1. SnGe (P21), neutral Sn vacancy (site 3 of 3), 24-atom cell, Sn-rich: MS-B86bl (remark: doubtful: it includes the strain energy of another functional's geometry) defect formation enthalpy ΔHf 1.49 eV
2. rhombohedral GaInAs2 (R-3m, No. 166), Si at the Ga position (Si_Ga), 1 of 7 replaced: DFT-PBEsol D(E) averaged from about 0.4 eV below to about 0.4 eV above EF 0.481 states/eV per atom
3. YNbN2O (Pmc21), (010) surface, 6.2 Å film: r²SCAN+D3(BJ) ionisation energy 5.48 eV
4. BaSr2Ga2Si2, (010) film, about 12 Å thick (on the ordered crystal's own axes): hybrid DFT (HSE06) D(E) averaged from about 0.2 eV below to about 0.2 eV above EF 0.382 states/eV per atom
5. (100)-oriented orthorhombic SrAs surface (Immm, No. 71), 9.1 Å thick film: hybrid DFT (HSE06) computed minimum direct energy gap 0.963 eV
6. orthorhombic B3AlNAs2P (Amm2, No. 38): GFN1-xTB (tight binding) polycrystalline longitudinal sound velocity 7.790 km/s, vt (polycrystal) 4.575 km/s, θD from the mean sound velocity 649.2 K
7. tetragonal In2Ir2Sr (P4/nmm, No. 129): PET-MAD-S 1.6 (machine-learned potential) lowest zone-centre optic mode frequency (negative when imaginary) -49.40 cm^-1
8. MgHgS2 (Cm), (010) surface, 7.6 Å film: PET-OMAD-S (machine-learned potential) surface formation energy 0.37 J/m²
9. YMn2Si2 (I4/mmm), Fe substituting for Mn, 1 in 10: DFT-PBEsol D(E) averaged from about 0.4 eV below to about 0.4 eV above EF 0.605 states/eV per atom, spin polarization near EF -12.49 %, total spin moment per cell 16.69 Bohr magnetons, highest spin magnetic moment among all atomic sites 1.825 Bohr magnetons
10. CaAl4 (I4/mmm), (100) surface, 4.3 Å film: r²SCAN+D4 work function Φ 3.98 eV
11. (110)-oriented tetragonal Cu2Au surface (I4/mmm, No. 139), 6.5 Å thick film: DFT-PBEsol work function Φ 4.99 eV
12. (11-20)-oriented rhombohedral Sc5C surface (R-3m, No. 166), 4.9 Å thick film: hybrid DFT (HSE06) D(E) averaged from about 0.2 eV below to about 0.2 eV above EF 0.814 states/eV per atom
13. Cs2As2P (Fmmm): vdW-DF3-opt1 mean atomic volume 36.9 Å^3/atom
14. LaIrIn2 (Cmcm): DFT (r2SCAN) E_form -0.70 eV/atom
15. zinc-blende mercury telluride, Si at the Te position (Si_Te), 1 of 27 replaced: PET-OMat-S+D3(BJ) (machine-learned potential) ΔE_sub 1.53 eV
16. tetragonal Ag5MgCa (I-4m2, No. 119): PET-OMat-S (machine-learned potential) E_form -0.24 eV/atom
17. (001)-oriented orthorhombic AuPtNb surface (Cmcm, No. 63), 11.6 Å thick film: MS1 (remark: doubtful: it includes the strain energy of another functional's geometry) surface formation energy 2.12 J/m²
18. monoclinic MnCrSe4 (P2/m, No. 10), two-dimensional (2D) nanosheet, layer count 1: optPBE-vdW work function Φ 5.66 eV
19. RuCo2Ni2Al5 (Cm), (11-20) surface, 4.1 Å film: DFT-PBEsol magnetic moment per atom 0.02 μB per atom
20. Ti6ZnBi (Pm-3): hybrid DFT (HSE06) D(E) averaged from about 0.4 eV below to about 0.4 eV above EF 1.042 states/eV per atom
21. (100)-oriented tetragonal ZnLi2SiS4 surface (I-4, No. 82), 13.8 Å thick film: DFT-PBEsol surface formation energy 0.58 J/m²
22. monoclinic AlGaAs2 (Cm, No. 8), neutral missing Al atom (V_Al), supercell of 40 atoms: MGGAC D(E) averaged from about 0.4 eV below to about 0.4 eV above EF 0.374 states/eV per atom
23. (110)-oriented tetragonal Al3Rh2Nb surface (P4/mmm, No. 123), 4.2 Å thick film: MS-PBEl (remark: doubtful: it includes the strain energy of another functional's geometry) surface formation energy 1.98 J/m²
24. (101)-oriented tetragonal Zn4Cu5Ag surface (P4/mmm, No. 123), 5.7 Å thick film: DFT (r2SCAN) (remark: doubtful: the k-mesh, or the interpolation on it, may be too coarse) D(E) averaged from about 0.2 eV below to about 0.2 eV above EF 0.331 states/eV per atom
25. triclinic KC2N5H4O6 (P1, No. 1), two-dimensional (2D) nanosheet, 2-layer: r²SCAN+rVV10 (remark: doubtful) electron affinity χ 3.45 eV
26. tetragonal CdNi6Mn (P4/mmm, No. 123): DFT (r2SCAN) a-axis length 5.170 Å, c 3.565 Å, D_calc 9.053 g/cm³, mean nearest-neighbour distance 2.513 Å, mean nearest-neighbour (NN) distance of cadmium for a coordination number of 12 2.600 Å
27. hexagonal V2ScB6 (P6/mmm, No. 191), neutral native B interstitial (B_i), supercell of 27 atoms: HSEsol D(E) averaged from about 0.4 eV below to about 0.4 eV above EF 0.262 states/eV per atom
28. AlTa4C3 MAX phase, Cl at the C position (Cl_C) (site 1 of 2), 4.17% Cl doping: r²SCAN+D3(BJ)-ATM D(E) averaged from about 0.4 eV below to about 0.4 eV above EF 0.316 states/eV per atom
29. trigonal MoWTaN3 (P3, No. 143), Ru at the Mo position (Ru_Mo), 1 of 6 replaced: DFT (r2SCAN) D(E) averaged from about 0.4 eV below to about 0.4 eV above EF 0.482 states/eV per atom
30. (10-10)-oriented hexagonal Fe3Sc2Si surface (P6_3/mmc, No. 194), 8.5 Å thick film: hybrid DFT (HSE06) magnetic moment per atom 1.04 μB per atom
31. hexagonal AlB2 (aluminum diboride) (P6/mmm, No. 191), Sn at the Al position (Sn_Al), 1 of 8 replaced: DFT (r2SCAN) a-axis length 3.016 Å, c 3.420 Å, mean distance between the dopant and its 12 nearest neighbours 2.531 Å, per-atom volume change ΔV/V0 6.281 %
32. tetragonal CdF2 (cadmium fluoride) (P4_2/mnm, No. 136), (110) surface plane, 18.1 Å thick film: BEEF-vdW (remark: doubtful: it includes the strain energy of another functional's geometry) surface formation energy 0.46 J/m²